formula & case & method & remark & activation barrier relative to the adsorbed reactants [eV] & energy of the transition state with respect to the infinitely separated reactants [eV] & backward activation energy Ea,b (adsorbed products as reference) [eV] & effective barrier (largest energy rise from an earlier to a later state along the pathway, including desorption) [eV] \\
\hline
amorphous SiO2 with 4.1 OH per nm² & etch step (*O)Si(OH)3 + H2O(g) + H2O(g) → *OH + H2O(g) + Si(OH)4(g) (H2O breaking the last Si-O back bond, with a second H2O as the proton's relay; once the site has reacted with 2 H2O), at the Si that starts bonded to O at 1.61, O at 1.61, O at 1.63 and O at 1.65 Å, whose 1.63 Å bond breaks, 1.45 nm² cell & HSE06-D3(BJ)//r²SCAN+rVV10 with a ωB97M-V cluster correction & r2SCAN+rVV10 missed its lab check on barriers; a higher saddle may lie on the way; one patch of a glass that a learned potential made; one site of one small amorphous model; the surface is metastable, as it has a lower form & 1.72 & 0.39 & 1.15 & 2.06 \\